First-principles data

Calculations on MgMnSi in P4/nmm with HSE06 (remark: doubtful) yield an elastic constant C44 of 40.95 GPa, a Poisson's ratio (Hill average) of 0.218, a longitudinal speed of sound in a polycrystal of 5.996 km/s, a transverse speed of sound in a polycrystal of 3.602 km/s and an elastic Debye temperature of 452.8 K.
Calculations on Ta3PtS4Te4 in R3m with MACE-MPA-0 (machine-learned potential) yield an elastic constant C44 of 15.29 GPa, a Poisson's ratio (Hill average) of 0.355, a longitudinal speed of sound in a polycrystal of 2.969 km/s, a transverse speed of sound in a polycrystal of 1.407 km/s and an elastic Debye temperature of 162.8 K.
With SevenNet-0 (machine-learned potential), we obtain for ScTiTaO6 in P-31c an elastic constant C44 of 75.79 GPa, a Poisson's ratio (Hill average) of 0.301, a longitudinal speed of sound in a polycrystal of 6.673 km/s, a transverse speed of sound in a polycrystal of 3.558 km/s and an elastic Debye temperature of 522.0 K.
Calculations on V4FeIr5 in P4/mmm with MACE-MPA-0 (machine-learned potential) yield an elastic constant C44 of 119.0 GPa, a Poisson's ratio (Hill average) of 0.301, a longitudinal speed of sound in a polycrystal of 5.291 km/s, a transverse speed of sound in a polycrystal of 2.823 km/s and an elastic Debye temperature of 391.4 K.
Calculations on Ga5Al2As3Sb4 in R3m with PET-OMAD-S (machine-learned potential) yield an elastic constant C44 of 27.02 GPa, a Poisson's ratio (Hill average) of 0.267, a Vickers hardness (empirical estimate) of 4.487 GPa, a longitudinal speed of sound in a polycrystal of 4.306 km/s, a transverse speed of sound in a polycrystal of 2.427 km/s and an elastic Debye temperature of 270.6 K.
With SevenNet-l3i5 (machine-learned potential), we obtain for Co4Ag3 in I4/mmm an elastic constant C44 of 50.36 GPa, a Poisson's ratio (Hill average) of 0.370, a longitudinal speed of sound in a polycrystal of 4.594 km/s, a transverse speed of sound in a polycrystal of 2.089 km/s and an elastic Debye temperature of 290.4 K.
With PET-OMat-S (machine-learned potential), we obtain for MnFe4Ni15 in P4/mmm an elastic constant C44 of 133.8 GPa, a Poisson's ratio (Hill average) of 0.260, a longitudinal speed of sound in a polycrystal of 5.789 km/s, a transverse speed of sound in a polycrystal of 3.295 km/s and an elastic Debye temperature of 489.4 K.
Calculations on Mg2GeO4 in I-42d with SevenNet-l3i5 (machine-learned potential) yield an elastic constant C44 of 60.23 GPa and a Poisson's ratio (Hill average) of 0.320.
With PET-OMat-S (machine-learned potential), we obtain for Pt5NiAu4 in P4/mmm an elastic constant C44 of 38.52 GPa, a Poisson's ratio (Hill average) of 0.414, a longitudinal speed of sound in a polycrystal of 3.494 km/s, a transverse speed of sound in a polycrystal of 1.339 km/s and an elastic Debye temperature of 179.3 K.
With MACE-MPA-0 (machine-learned potential), we obtain for YPt3B2 in P6/mmm an elastic constant C44 of 93.85 GPa, a Poisson's ratio (Hill average) of 0.306, a longitudinal speed of sound in a polycrystal of 5.035 km/s, a transverse speed of sound in a polycrystal of 2.663 km/s and an elastic Debye temperature of 365.4 K.
Calculations on Au4CuBi4 in I-42m with MACE-MPA-0 (machine-learned potential) yield an elastic constant C44 of 3.74 GPa, a Poisson's ratio (Hill average) of 0.430, a longitudinal speed of sound in a polycrystal of 2.543 km/s, a transverse speed of sound in a polycrystal of 0.893 km/s and an elastic Debye temperature of 103.4 K.
Calculations on NaCl-type ThN with PBEsol yield an elastic constant C44 of 72.75 GPa, a Poisson's ratio (Hill average) of 0.295, a longitudinal speed of sound in a polycrystal of 5.093 km/s, a transverse speed of sound in a polycrystal of 2.747 km/s and an elastic Debye temperature of 356.3 K. When it is measured, the Debye temperature is 284 K (calorimetric).
With PET-MAD-S 1.6 (machine-learned potential), we obtain for CuZrN2 in P3m1 an elastic constant C44 of 36.68 GPa, a Poisson's ratio (Hill average) of 0.346, a longitudinal speed of sound in a polycrystal of 6.803 km/s, a transverse speed of sound in a polycrystal of 3.302 km/s and an elastic Debye temperature of 485.3 K.
With PET-OMat-S (machine-learned potential), we obtain for Os4Pd5 in I4/mmm an elastic constant C44 of 150.2 GPa, a Poisson's ratio (Hill average) of 0.295, a longitudinal speed of sound in a polycrystal of 4.844 km/s, a transverse speed of sound in a polycrystal of 2.613 km/s and an elastic Debye temperature of 353.0 K.
With PBEsol, we obtain for ScCuS2 in R-3m an elastic constant C44 of 0.16 GPa.
With r2SCAN, we obtain for PdAgZnIn in F-43m an elastic constant C44 of 46.51 GPa and a Poisson's ratio (Hill average) of 0.417.
Calculations on Na2FeH4 in I4/mmm with PBEsol yield an elastic constant C44 of 27.43 GPa.
With LDA, we obtain for Heusler TiFe2Sn in Fm-3m an elastic constant C44 of 118.6 GPa, a Poisson's ratio (Hill average) of 0.273, a longitudinal speed of sound in a polycrystal of 6.522 km/s, a transverse speed of sound in a polycrystal of 3.646 km/s and an elastic Debye temperature of 515.3 K.
Calculations on ScPd2Cd in Fm-3m with LDA yield an elastic constant C44 of 71.12 GPa and a Poisson's ratio (Hill average) of 0.424.
Calculations on Fe6NO in R-3 with PET-OMat-S (machine-learned potential) yield an elastic constant C44 of 27.75 GPa, a Poisson's ratio (Hill average) of 0.325, a longitudinal speed of sound in a polycrystal of 4.461 km/s, a transverse speed of sound in a polycrystal of 2.273 km/s and an elastic Debye temperature of 320.5 K.
Calculations on Fe2Co2Pd3 in R3m with MACE-MPA-0 (machine-learned potential) yield an elastic constant C44 of 59.12 GPa, a Poisson's ratio (Hill average) of 0.324, a longitudinal speed of sound in a polycrystal of 4.896 km/s, a transverse speed of sound in a polycrystal of 2.500 km/s and an elastic Debye temperature of 350.6 K.
Calculations on Zr2NbMo3 in R-3m with PET-MAD-S 1.6 (machine-learned potential) yield an elastic constant C44 of 54.00 GPa, a Poisson's ratio (Hill average) of 0.311, a longitudinal speed of sound in a polycrystal of 5.078 km/s, a transverse speed of sound in a polycrystal of 2.660 km/s and an elastic Debye temperature of 332.6 K.
With PET-MAD-S 1.6 (machine-learned potential), we obtain for ZnHgSeTe in P3m1 an elastic constant C44 of 15.39 GPa, a Poisson's ratio (Hill average) of 0.330, a longitudinal speed of sound in a polycrystal of 3.229 km/s, a transverse speed of sound in a polycrystal of 1.627 km/s and an elastic Debye temperature of 176.9 K.
Calculations on CoNi2Sn4 in R-3m with MACE-MPA-0 (machine-learned potential) yield an elastic constant C44 of 57.07 GPa, a Poisson's ratio (Hill average) of 0.318, a longitudinal speed of sound in a polycrystal of 4.312 km/s, a transverse speed of sound in a polycrystal of 2.229 km/s and an elastic Debye temperature of 279.7 K.